Computed values

Within PBEsol+DMFT, Co₇Ga₃ [#12] is found to have a max. long-lived d moment (PM state) of 1.464 μ_B, a maximum short-time (τ = 0) d-shell moment of 1.809 μ_B and a quasiparticle mass renormalisation of 3.609.
Within PBEsol+DMFT, Fe₅Co₄Ge [#12] is found to have a max. long-lived d moment (PM state) of 2.465 μ_B and a maximum short-time (τ = 0) d-shell moment of 2.709 μ_B.